With TM, we obtain for a Ti_Hf (q = 0) center (next to 2 C and 4 N) in orthorhombic TiHfCN [Pmm2] (32-atom supercell, referenced to the pure elements) (remark: doubtful: it includes the strain energy of another functional's geometry) a defect formation energy of 0.42 eV.
With AM05, we obtain for a Vac_Pd (q = 0) center (site 2 of 5) in tetragonal ZrPd14In [P4/mmm] (32-atom supercell, referenced to the pure elements) (remark: doubtful: it includes the strain energy of another functional's geometry) a defect formation energy of 1.42 eV.